DFT results

We ran AM05 on Ba1 Ge2 Ni2 O7 [I4/mmm] (remark: not the ground state) and found that its density of states within about 0.4 eV of the Fermi level is 0.342 states/eV per atom, its spin polarisation near the Fermi level is 4.82 % and its largest spin moment on one atom is 1.438 μB.
When Ge3As4 [Fd-3m] is calculated with PBEsol, the density of states within about 0.4 eV of the Fermi level is 0.539 states/eV per atom and the highest zone-centre vibration of the computed cell is 221.0 cm⁻¹.
When Co1 Fe2 Ni1 P4 Pd4 [I$\bar{4}$2m] (applied [100]–[001] shear of +2.25%) is calculated with HSE06, the density of states within about 0.4 eV of the Fermi level is 0.225 states/eV per atom, the energy relative to the unstrained cell is 1.072 meV/atom and the shear stress is 1.264 GPa.
When Ca3 N6 W2 [I4/mmm] (-3.6% (001) biaxial strain, out-of-plane dimension fixed) is calculated with r²SCAN, the density of states within about 0.4 eV of the Fermi level is 0.080 states/eV per atom, the energy relative to the unstrained cell is 50.34 meV/atom and the mean in-plane stress, positive in tension is -17.86 GPa.